Computed values

Formula, Case, Method, Remark, Result
amorphous In-Ga-Zn oxide (In:Ga:Zn = 1:3:2), "Ga atom (bonded to 4 O; 2.08 Å from the defect) at an O vacancy (charge +2; the missing O was bonded to 3 Ga; nearest metals Ga at 1.9 Å, Ga at 2.1 Å, Ga at 2.4 Å, Ga at 3.3 Å and Ga at 3.3 Å)", DFT-r2SCAN, such values missed their lab check; a learned potential made the glass; includes a lasting rearrangement of the glass, ⁷¹Ga quadrupolar coupling constant C_Q 29.5 MHz; asymmetry parameter of the nuclear quadrupole interaction 0.52
amorphous Ga-Zn oxide (Ga:Zn = 2:1), "Ga atom (bonded to 4 O at 1.82 to 1.94 Å), defect-free, quenched sample 6", HSE06 on r²SCAN geometries, such values missed their lab check; a learned potential made the glass, ⁷¹Ga quadrupolar coupling constant C_Q -22.4 MHz
amorphous 1:4:1 indium-gallium-zinc oxide, "Ga atom (neighbours O at 1.83, 1.90, 1.94, 1.99 and 2.05 Å; nearest metal Ga at 2.89 Å; 2.41 Å from the defect) at interstitial H (charge +1; as a hydroxyl; nearest metals Ga at 2.4 Å, Ga at 2.4 Å, Ga at 2.8 Å, Zn at 3.0 Å and Ga at 3.1 Å)", HSE06 on r²SCAN geometries, such values missed their lab check; a learned potential made the glass, ⁷¹Ga quadrupolar coupling constant C_Q 22.3 MHz; asymmetry parameter of the nuclear quadrupole interaction 0.61
amorphous indium gallium oxide with an atomic In:Ga ratio of 1:5, "Ga atom (neighbours O at 1.83, 1.85 and 1.87 Å; H at 1.52 Å; nearest metal Ga at 2.83 Å; 1.52 Å from the defect) at an O vacancy holding two H (charge 0; as two H on metals; the missing O was bonded to 3 Ga; nearest metals Ga at 1.9 Å, Ga at 1.9 Å, Ga at 2.1 Å, Ga at 3.1 Å and Ga at 3.6 Å)", LAK on r²SCAN geometries, such values missed their lab check; a learned potential made the glass, ⁷¹Ga quadrupolar coupling constant C_Q -30.6 MHz; asymmetry parameter of the nuclear quadrupole interaction 0.68
amorphous In-Ga-Zn oxide (In:Ga:Zn = 2:3:1), "Ga atom (neighbours O at 1.78, 1.81 and 1.90 Å; H at 1.67 Å; nearest metal Ga at 3.09 Å; 1.67 Å from the defect) at an O vacancy holding one H (charge +1; as H on metal; the missing O was bonded to 2 In and 1 Ga; nearest metals Ga at 1.9 Å, In at 1.9 Å, In at 2.5 Å, Ga at 2.9 Å and Zn at 3.0 Å)", HSE06 on r²SCAN geometries, "such values missed their lab check; a learned potential made the glass; the sign means little, as η is near 1", ⁷¹Ga quadrupolar coupling constant C_Q -26.9 MHz; asymmetry parameter of the nuclear quadrupole interaction 0.92
amorphous 4:1:1 indium-gallium-zinc oxide, "Ga atom (bonded to 4 O; 3.77 Å from the defect) at interstitial H (charge -1; as H on metal; nearest metals In at 1.8 Å, In at 2.1 Å, Zn at 3.0 Å, In at 3.1 Å and In at 3.4 Å)", DFT-r2SCAN, such values missed their lab check; a learned potential made the glass; usually not the lowest form at this charge, ⁷¹Ga quadrupolar coupling constant C_Q 6.6 MHz; asymmetry parameter of the nuclear quadrupole interaction 0.47
amorphous indium gallium oxide with an atomic In:Ga ratio of 2:1, "Ga atom (bonded to 4 O at 1.84 to 1.91 Å), melt-quench model no. 8, without defects", HSE06 on r²SCAN geometries, such values missed their lab check; a learned potential made the glass, ⁷¹Ga quadrupolar coupling constant C_Q 12.0 MHz
amorphous In-Ga-Zn oxide (In:Ga:Zn = 10:1:1), "Ga atom (bonded to 4 O; 3.39 Å from the defect) at interstitial H (charge -1; as H on metal; nearest metals Zn at 1.9 Å, Ga at 2.0 Å, In at 2.1 Å, In at 3.1 Å and In at 3.1 Å)", LAK on r²SCAN geometries, such values missed their lab check; a learned potential made the glass; usually not the lowest form at this charge, ⁷¹Ga quadrupolar coupling constant C_Q -19.1 MHz
amorphous 1:3:6 indium-gallium-zinc oxide, "Ga atom (bonded to 5 O; to 4 O without the defect; 2.35 Å from the defect) at an O vacancy (charge +2; the missing O was bonded to 1 Ga and 3 Zn; nearest metals Zn at 1.7 Å, Ga at 2.3 Å, Ga at 2.6 Å, Zn at 2.8 Å and Zn at 2.8 Å)", DFT-r2SCAN, such values missed their lab check; a learned potential made the glass; includes a lasting rearrangement of the glass, ⁷¹Ga quadrupolar coupling constant C_Q 32.7 MHz; asymmetry parameter of the nuclear quadrupole interaction 0.83
amorphous indium gallium oxide with an atomic In:Ga ratio of 1:2, "Ga atom (bonded to 5 O; 3.33 Å from the defect) (the higher in coupling of 2 such) at interstitial H (charge +1; as a hydroxyl; nearest metals Ga at 2.3 Å, Ga at 2.5 Å, Ga at 2.6 Å, In at 2.8 Å and In at 2.9 Å)", LAK on r²SCAN geometries, such values missed their lab check; a learned potential made the glass, ⁷¹Ga quadrupolar coupling constant C_Q -9.3 MHz
amorphous gallium zinc oxide with an atomic Ga:Zn ratio of 1:1, "Ga atom (bonded to 4 O; 3.95 Å from the defect) at an O vacancy holding one H (charge +1; as H on metal; the missing O was bonded to 1 Ga and 2 Zn; nearest metals Ga at 1.7 Å, Zn at 2.0 Å, Zn at 2.2 Å, Zn at 2.9 Å and Zn at 3.8 Å)", HSE06 on r²SCAN geometries, such values missed their lab check; a learned potential made the glass, ⁷¹Ga quadrupolar coupling constant C_Q 14.6 MHz
amorphous Ga2O3 (a-Ga2O3), "Ga atom (neighbours O at 1.91, 1.91, 1.96 and 2.01 Å; H at 1.57 Å; nearest metal Ga at 2.77 Å; 1.57 Å from the defect) at an O vacancy with one H 2.1 Å away (charge -1; as H on metal; the missing O was bonded to 3 Ga; the metals nearest to the vacant site are Ga at 1.4 Å, Ga at 1.6 Å, Ga at 2.2 Å, Ga at 3.2 Å and Ga at 3.6 Å)", DFT-r2SCAN, such values missed their lab check; a learned potential made the glass; metals trap two of the electrons, ⁷¹Ga quadrupolar coupling constant C_Q -21.3 MHz; asymmetry parameter of the nuclear quadrupole interaction 0.63
amorphous In-Ga oxide (In:Ga = 3:1), "Ga atom (bonded to 4 O; 3.24 Å from the defect) at interstitial H (charge -1; as a hydroxyl; nearest metals In at 2.6 Å, In at 2.6 Å, In at 3.0 Å, In at 3.0 Å and Ga at 3.2 Å)", LAK on r²SCAN geometries, "such values missed their lab check; a learned potential made the glass; it may ionize in a larger cell; metals trap two of the electrons, and in HSE06 such forms are almost never as stable as charge +1; includes a lasting rearrangement of the glass", ⁷¹Ga quadrupolar coupling constant C_Q 25.3 MHz
amorphous 3:2:1 indium-gallium-zinc oxide, "Ga atom (neighbours O at 1.88, 1.89, 1.90, 2.04 and 2.09 Å; nearest metal In at 3.13 Å; 2.39 Å from the defect) at interstitial H (charge +1; as a hydroxyl; nearest metals Zn at 2.3 Å, Ga at 2.4 Å, In at 2.6 Å, Ga at 3.0 Å and In at 3.0 Å)", DFT-r2SCAN, such values missed their lab check; a learned potential made the glass, ⁷¹Ga quadrupolar coupling constant C_Q 18.0 MHz; asymmetry parameter of the nuclear quadrupole interaction 0.61
amorphous gallium zinc oxide with an atomic Ga:Zn ratio of 5:1, "Ga atom (bonded to 4 O; 3.31 Å from the defect) at interstitial H (charge -1; as H on metal; nearest metals Ga at 1.5 Å, Zn at 2.0 Å, Ga at 3.0 Å, Ga at 3.3 Å and Ga at 3.3 Å)", LAK on r²SCAN geometries, such values missed their lab check; a learned potential made the glass; usually not the lowest form at this charge; includes a lasting rearrangement of the glass, ⁷¹Ga quadrupolar coupling constant C_Q -16.8 MHz
amorphous indium gallium oxide with an atomic In:Ga ratio of 1:1, "Ga atom (bonded to 4 O at 1.80 to 1.90 Å), melt-quench model no. 6, without defects", HSE06 on r²SCAN geometries, such values missed their lab check; a learned potential made the glass, ⁷¹Ga quadrupolar coupling constant C_Q -24.6 MHz
amorphous InGaZnO4 of low density (5.53 g/cm³), "Ga atom (neighbours O at 1.84, 1.84, 1.84 and 1.85 Å; nearest metal Zn at 2.98 Å; 3.2 Å from the defect) at interstitial H (charge +1; as a hydroxyl; nearest metals In at 2.7 Å, In at 2.8 Å, In at 3.0 Å, Ga at 3.2 Å and Ga at 3.3 Å)", LAK on r²SCAN geometries, "such values missed their lab check; a learned potential made the glass; includes a lasting rearrangement of the glass; the sign means little, as η is near 1", ⁷¹Ga quadrupolar coupling constant C_Q 13.4 MHz; asymmetry parameter of the nuclear quadrupole interaction 0.91
amorphous In-Ga-Zn oxide (In:Ga:Zn = 1:1:2), "Ga atom (bonded to 4 O; 3.43 Å from the defect) at an O vacancy with one H 4.8 Å away (charge -1; as H on metal; the missing O was bonded to 1 In and 2 Zn; the metals nearest to the vacant site are In at 1.4 Å, Zn at 2.0 Å, Zn at 2.5 Å, Zn at 3.1 Å and Zn at 3.3 Å)", DFT-r2SCAN, "such values missed their lab check; a learned potential made the glass; metals trap two of the electrons, and in HSE06 such forms are almost never as stable as charge +1", ⁷¹Ga quadrupolar coupling constant C_Q 11.0 MHz; asymmetry parameter of the nuclear quadrupole interaction 0.70
amorphous gallium zinc oxide with an atomic Ga:Zn ratio of 1:5, "Ga atom (bonded to 4 O; 3.97 Å from the defect) at interstitial H (charge -1; as a hydroxyl; nearest metals Zn at 2.5 Å, Zn at 2.6 Å, Zn at 2.7 Å, Zn at 2.8 Å and Zn at 2.9 Å)", DFT-r2SCAN, "such values missed their lab check; a learned potential made the glass; metals trap two of the electrons, and in HSE06 such forms are almost never as stable as charge +1; includes a lasting rearrangement of the glass", ⁷¹Ga quadrupolar coupling constant C_Q 20.3 MHz; asymmetry parameter of the nuclear quadrupole interaction 0.58
amorphous 1:2:1 indium-gallium-zinc oxide, "Ga atom (bonded to 4 O; 2.97 Å from the defect) at an O vacancy holding two H (charge +2; as one H on metal and a hydroxyl; the missing O was bonded to 1 In, 1 Ga and 1 Zn; nearest metals Zn at 1.9 Å, Ga at 2.1 Å, In at 2.9 Å, Ga at 3.3 Å and Ga at 3.3 Å)", LAK on r²SCAN geometries, such values missed their lab check; a learned potential made the glass, ⁷¹Ga quadrupolar coupling constant C_Q 10.9 MHz
amorphous gallium zinc oxide with an atomic Ga:Zn ratio of 1:2, "Ga atom (bonded to 4 O; 3.99 Å from the defect) at an O vacancy (charge +2; the missing O was bonded to 4 Zn; nearest metals Zn at 2.2 Å, Zn at 2.6 Å, Zn at 2.8 Å, Ga at 3.1 Å and Zn at 3.3 Å)", DFT-r2SCAN, such values missed their lab check; a learned potential made the glass; includes a lasting rearrangement of the glass, ⁷¹Ga quadrupolar coupling constant C_Q 11.8 MHz; asymmetry parameter of the nuclear quadrupole interaction 0.68
amorphous 3:1:1 indium-gallium-zinc oxide, "Ga atom (bonded to 4 O; 3.75 Å from the defect) at an O vacancy (charge +2; the missing O was bonded to 3 In; nearest metals In at 2.2 Å, In at 2.5 Å, In at 3.1 Å, Ga at 3.5 Å and In at 3.5 Å)", HSE06 on r²SCAN geometries, such values missed their lab check; a learned potential made the glass, ⁷¹Ga quadrupolar coupling constant C_Q 28.9 MHz